Simulation summary

crystal  symmetry  system  method  remark  result
In4Ga2TeSe5  P3m1  Zn substituting for Ga (next to 1 In and 3 Se), 1 in 6  PBEsol+D3  doubtful  net spin magnetization integrated over the cell 0.241 Bohr magnetons; largest atomic spin magnetic moment 0.017 Bohr magnetons
alpha-aluminum fluoride  R-3c  F-site O (O_F), site fraction 1/24  DFT-PBEsol  -  net spin magnetization integrated over the cell 1 Bohr magnetons; largest atomic spin magnetic moment 0.709 Bohr magnetons
CaAl2Se4  I422  -  DFT-r2SCAN  -  E_form -1.38 eV/atom
beta-TiCu3 (100) surface  -  6.4 Å slab  WC  -  E_vac − E_F 4.37 eV
Co21NiPt2  Immm  -  DFT-PBEsol  -  computed band gap 0.00 eV
Zr2MnRh  P4/mmm  (110) surface, 11.3 Å film  DFT-r2SCAN  -  mean density of states in a window of roughly ±0.2 eV centred on E_F 0.792 states/eV per atom; spin polarization ratio near the Fermi energy -32.32 %; largest atomic spin magnetic moment 3.549 Bohr magnetons
Ru2RhCoAl4  R3m  -  AM05  -  mean density of states in a window of roughly ±0.4 eV centred on E_F 0.590 states/eV per atom
La4CoSb2  Cmmm  -  HISS+SOC  -  atomic volume 29.7 Å³/atom